Ge3Sn3P6N2 (P-6); DFT-PBE (remark: doubtful: the cell and its end members may not have kept one structure); energy of mixing from Ge3Sn3N8 and Ge3Sn3P8 in the P-6 structure: -30.70 meV/atom